Calculated properties

DFT (r2SCAN) gives the 119Sn Mössbauer spectrum of Ba$_{2}$Rh$_{2}$Sn (C2/c, No. 15) a Sn isomer shift relative to CaSnO$_{3}$ or SnO$_{2}$ of 1.84 mm/s, a nuclear quadrupole splitting of Sn of 0.38 mm/s, a main component V$_{zz}$ of the EFG tensor at Sn of -4.40 ×10²¹ V/m² and an asymmetry parameter of the electric field gradient at Sn of 0.44.
DFT (r2SCAN) predicts that Ti3C2 MXene (P63/mmc) has a Ti 3d orbital occupancy per atom of 2.8, a mean energy of the filled titanium 3d states measured from the Fermi level of -2.79 eV, a C 2p orbital occupancy per atom of 3.4 and a mean energy of the filled carbon 2p states measured from the Fermi level of -3.71 eV.
r2SCAN+rVV10 gives CsNaPuBr$_{6}$ (P$\bar{3}$1c, No. 163) a hole effective mass m$_{h}$* in the (001) plane of 3.8 m_e.
DFT (r2SCAN) gives ThCo$_{2}$SiC (Cmcm, No. 63) a ρλ product along the least favorable axis of 28.8 ×10⁻¹⁶ Ω m².
r2SCAN+rVV10 predicts that C12H16CdN2O10 (P-1) has a DOS effective mass m$_{d}$* of the conduction band of 7.0 m_e, a 300 K effective density of conduction-band states N$_{C}$ of 4.6e+20 per cm³, an energy of the next conduction band above the lowest one of 0.39 eV, a hole effective mass of 5.6 m_e, a valence-band density-of-states effective mass of 8.6 m_e and a N$_{v}$ at room temperature of 6.3e+20 per cm³.
DFT (r2SCAN) gives AlGe (P$\bar{1}$, No. 2) an electronic DOS at the Fermi energy of 0.020 per eV per atom.
DFT (r2SCAN) gives TlAc$_{2}$OsO$_{8}$ (P$\bar{1}$, No. 2) a net spin moment of 0.00 μB per atom.
DFT (r2SCAN) predicts that V$_{3}$RuRh$_{4}$ (Amm2, No. 38) has a C$_{44}$ of 98.7 GPa, a C$_{55}$ of 76.4 GPa and a C$_{66}$ of 107 GPa.
DFT (r2SCAN) predicts that MgCu$_{4}$ZnIn$_{2}$ (P4/mmm, No. 123) has a mean atomic volume of 15.1 A^3/atom.
r2SCAN shifted to the HSE06 gap predicts that lithium hexafluoroaurate (R$\bar{3}$, No. 148) has a threshold energy for direct absorption of 1 per micrometer of 4.37 eV, a calculated onset–gap separation (E$_{onset}$ − E$_{gap}$) of 0.09 eV, a threshold energy for direct absorption of 10 per micrometer of 4.57 eV, an α$_{direct}$ at λ = 589 nm of 0.00 per μm and a theoretical maximum power conversion efficiency of a 0.5 μm thick solar cell from direct absorption of 0.0 %.
r2SCAN+U predicts that SrVF$_{6}$ (P$\bar{1}$, No. 2) has a modulus of the vanadium nuclear quadrupole coupling e²Qq/h of 12.7 MHz and a max. NQR freq. (V) of 2.66 MHz.
DFT (r2SCAN) predicts that GdRuB$_{2}$ (Pnma, No. 62) has a logarithmic volume derivative of the magnetic moment of 0.30 and a bulk modulus (K) of 182 GPa.